DFT results

Hf₃ON (R3c); r2SCAN, intrinsic part, bands filled at 300 K; r2SCAN SHC -414 ħ/e S/cm; r2SCAN spin Hall conductivity with spin polarization parallel to the spin current 211 ħ/e S/cm
Ba3Ag3Au2 (P-62m); r2SCAN, intrinsic part, bands filled at 300 K; r2SCAN SHC 114 ħ/e S/cm; r2SCAN spin Hall conductivity with spin polarization parallel to the spin current 124 ħ/e S/cm